Calculated properties

We ran LDA on cubic perovskite CsSnF3 and found that its shear modulus (Hill average) is 17.76 GPa, its Young's modulus (Hill average) is 48.55 GPa, its elastic constant C11 is 121.4 GPa, its elastic constant C12 is 30.66 GPa and its elastic constant C44 is 8.33 GPa.
We ran PET-OMat-S (machine-learned potential) on CuAu-I-type Ga2AsSb and found that its shear modulus (Hill average) is 32.62 GPa, its Young's modulus (Hill average) is 80.76 GPa, its elastic constant C11 is 99.69 GPa, its elastic constant C12 is 18.61 GPa, its elastic constant C13 is 36.19 GPa and its elastic constant C33 is 80.89 GPa.